Calculated properties

[HSE06] Si-I, substitutional Pt dopant neighboring a substitutional B dopant, charge 0, spin 1/2, about C3v symmetry, nucleus: Si with 4 Si at 2.36 to 2.37 Å, 5.77 Å from the atom with the most spin, mean of 3 alike: Voronoi spin population of the atom = 0.011 electrons, s-projected spin magnetization within the atom's PAW sphere = 0.001 electrons, integrated p spin density inside the atomic PAW sphere = 0.004 electrons